Calculated properties

Q: What does r2SCAN+rVV10 give for one Se atom on free-standing monolayer h-BN with a single B vacancy whose 3 rim atoms are replaced by O (remark: r2SCAN+rVV10 missed the one such barrier measured; bonds of the sheet break open)?
A: The TS energy for crossing the sheet (free-atom reference) is 3.09 eV and the saddle-point energy for passage through the sheet, relative to the pristine-sheet adatom is 3.54 eV.

Q: What does HSE06 ΔSCF on r2SCAN+rVV10 geometries give for a Cl atom (in ClOV; bonded to V) of the adsorbed product of the step O-H* + O-VOCl2* → (O)2VOCl* + HCl (earlier: VOCl3 binds at O-H and loses Cl as HCl) on amorphous SiO2 bearing 4.1 OH groups per square nanometer (coverage 0.69 per nm²) (remark: its lab check passed, but had no case like this; one small patch, and a learned potential made the glass; the surface is metastable, as it has a lower form; the product may have lower forms)?
A: The Cl 2p3/2 core-level binding energy (CLBE, from the surface's pre-adsorption vacuum level, aligned to one measured peak) is 205.61 eV.

Task: estimate the binary-encounter-Bethe (BEB) theory on G0W0 levels//ωB97X-D3(BJ) result for gaseous Sn(CH2Ph)Cl3 (name: (benzyl)trichlorotin) (remark: not checked against measurements).
Answer: total cross section for ionization by electron impact at 70 eV 30.1 Å², total cross section for ionization by electron impact at 100 eV 28.8 Å², total cross section for ionization by electron impact at 200 eV 22.3 Å², total cross section for ionization by electron impact at 500 eV 12.8 Å² and total cross section for ionization by electron impact at 1000 eV 7.69 Å²

Q: What does PBEsol on HSE06 geometries give for a complex of H in an interstitial position and a Ga vacancy defect (H_{i}–Vac_{Ga}) in 3C-GaP (charge 0, spin 1, about C3v symmetry, nucleus: P with 1 H at 1.41 Å and 3 Ga at 2.36 Å, 3.94 Å from the atom with the most spin)?
A: The atomic spin population (Voronoi partitioning) is 0.011 electrons.